Calculations on an oxygen–zirconium divacancy in HZO (Pc, No. 7) (O site, CN = 1 Hf + 2 Zr, ⟨d⟩ = 2.11 Å, M = 1 μB (q = -1) and 0 μB (q = -2)) with HISS (remark: one charge is never the lowest (negative U); the host also self-traps holes; such values missed their lab check) yield a vertical emission energy if radiative (hole capture at charge -2) of 0.42 eV and a vertical photoionization energy (hole release from charge -1) of 3.56 eV.
Calculations on a complex of a vacant oxygen site and hydrogen at an interstitial site in monoclinic hafnium oxide (oxygen site having 4 hafnium neighbours, mean distance 2.20 Å, excess of spin-up over spin-down worth 0 μB at charge -1 and 1 μB at charge -2) with r2SCAN meta-GGA (remark: the host also self-traps holes; such energies were too low in their lab check) yield a vertical emission energy if radiative (hole capture at charge -2) of 3.87 eV.